formula; space group; system; functional; remark; isotropic ⁷⁵As hyperfine coupling a [MHz]; axial ⁷⁵As hyperfine coupling b (A∥ = a + 2b) [MHz]
zinc-blende GaAs; F-43m; vacancy of As next to a vacancy of Ga, charge -1, spin 1/2, about Cs symmetry, nucleus: As with 4 Ga at 2.45 to 2.47 Å, 2.47 Å from the atom with the most spin; PBEsol on HSE06 geometries; "this charge is never the stable one; the isotropic part lacks core polarization; in a test radical the isotropic part was over 25% off the all-electron value"; 45.4; 15.4
diamond cubic Si; -; complex formed by As on a lattice site and interstitial N, charge +1, spin 1/2, about C1 symmetry, nucleus: As with 4 Si at 2.40 to 2.42 Å, part of the defect, 4.57 Å from the atom with the most spin; HSE06; "this charge is never the stable one; rough, as it's sensitive to the k-mesh; the isotropic part lacks core polarization; in a test radical the isotropic part was over 25% off the all-electron value"; 3.42; 1.92
α-quartz O2Si; P3221, no. 154; complex formed by an As-for-Si substitution and a N-for-O substitution, charge -1, spin 1/2, about C1 symmetry, nucleus: As with 1 N at 1.70 Å and 3 O at 1.80 to 1.95 Å, part of the defect and with the most spin; PBEsol on HSE06 geometries; "this charge is never the stable one; the isotropic part lacks core polarization; in a test radical the isotropic part was over 25% off the all-electron value"; 3437; 82.3
wurtzite GaN; P63mc, no. 186; As-for-N substitution, charge +1, spin 1/2, about C1 symmetry, nucleus: As with 4 Ga at 2.28 to 2.36 Å, part of the defect and with the most spin; PBEsol on HSE06 geometries; "the isotropic part lacks core polarization; in a test radical the isotropic part was over 25% off the all-electron value"; 0.42; 115